When the La_Bi defect in α-bismuth telluride is calculated with DD-RSH-CAM (remark: this method missed its lab check), the only stable charge is 0.00 e.
We ran DD-RSH-CAM on vanadium on the Ge site in α-germanium selenide [Pnma] (remark: this method missed its lab check) and found that its only stable charge is 0.00 e.
We ran DD-RSH-CAM on the Ar_i defect in wurtzite cadmium selenide [P63mc] (remark: a lower state may be missing; this method missed its lab check) and found that its only stable charge is 0.00 e.
When Sc on Al's site in GaAlSb2 [P-4m2] (an ordered alloy) is calculated with r2SCAN+rVV10 with HSE06 band edges, the only stable charge is 0.00 e.
We ran HSE06 hybrid DFT on the Li_i defect in stibnite antimony sulfide [Pnma] (remark: the carriers may be the host's own; a lower state may be missing; a further charge may be stable; this method missed its lab check) and found that its only stable charge is 1 e.
When the Ar_i defect in indium antimonide-I is calculated with DD-RSH-CAM (remark: a lower state may be missing; this method missed its lab check), the only stable charge is 0.00 e.
We ran r2SCAN with HSE06 band edges on Gd on La's site in rhombohedral LaAlO3 [R-3c] (remark: a lower state may be missing) and found that its only stable charge is 0.00 e.
When the Ar_i defect in cubic ordered Mg0.125Zn0.875Se [F-43m] (atomically ordered alloy) is calculated with HSE06 hybrid DFT (remark: a lower state may be missing; this method missed its lab check), the only stable charge is 0.00 e.